Simulation summary

compound	symmetry	system	functional	remark	result
clean GaP(110) surface	-	recoil ejection of P from the surface, P atom 2.13 Å below the topmost atom, with 4 P-Ga bonds to the surface, recoil along the outward surface normal, 1.25 nm² cell, 0 K	r²SCAN+rVV10 on r²SCAN geometries	not checked against measurements	neutral P removal energy at frozen geometry 7.41 eV
diamond cubic Si	-	Ca interstitial defect, charge 0, spin 1, about C3v symmetry, nucleus: Si with 4 Si at 2.36 Å, 7.07 Å from the atom with the most spin, mean of 6 alike	DD-PBE0 on HSE06 geometries	probably depends on the cell's size; rough, as it's sensitive to the k-mesh; the isotropic part lacks core polarization	isotropic HFCC of ²⁹Si -10.3 MHz; anisotropic part b of the silicon-29 hyperfine interaction (where A∥ = a + 2b) -0.07 MHz
non-polar orthorhombic (Pbcn) Hf0.5Zr0.5O2	-	clamped to the polar phase's (011) plane at +3% biaxial strain, in its own lowest orientation, one quasi-random Hf16Zr16O64 cell	HSE06 on r²SCAN+rVV10 geometries	not checked against measurements	calculated band gap 5.98 eV
N on O's site in amorphous Ga-Zn oxide (Ga:Zn = 1:1)	-	at an O site originally bonded to Ga at 1.85 Å, Ga at 1.89 Å, Zn at 2.12 Å, Zn at 2.25 Å	r2SCAN meta-GGA	a learned potential made the glass; not checked against measurements, and a related check on crystals missed; a single hole may be bound too weakly; one site in one model	(-1/0) CTL below the CBM 0.80 eV; (-1/0) CTL above the VBM 0.81 eV
the gas-phase silylation GeCl4 + Si2Cl6 → GeCl3SiCl3 + SiCl4	-	-	transition-state theory with Eckart tunneling on PW6B95-D3(BJ)//ωB97X-D3(BJ)	not checked against measurements	log₁₀[k∞(100 °C)/(cm³ molec⁻¹ s⁻¹)] -55.3; log₁₀[k∞(200 °C)/(cm³ molec⁻¹ s⁻¹)] -46.8; log₁₀[k∞(300 °C)/(cm³ molec⁻¹ s⁻¹)] -41.3; log₁₀[k∞(400 °C)/(cm³ molec⁻¹ s⁻¹)] -37.4
amorphous Ir45Ta55 with one added In atom	-	geometry-optimized from the largest cavities, site average	PBEsol on r²SCAN geometries	not checked against measurements; a learned potential made the glass	solution energy with bulk indium as the reference state 1.06 eV; dissolution energy at the saddle point of the lowest-barrier hop, relative to bulk In 2.60 eV
Re	P63/mmc	substitutional Be	r2SCAN meta-GGA	not checked against measurements	E_sol(Be) vs. bulk Be 0.66 eV
Ta	Im-3m	B interstitial at the 1/2⟨111⟩ 71° mixed dislocation, Burgers vector b = 1/2⟨111⟩, ξ = ⟨111⟩, glide on (110), linear defect density of 1 per 8.5 Å	RPBE on PBEsol geometries	the same calculation in r2SCAN missed its lab check	binding energy to the dislocation (positive = attractive) 0.89 eV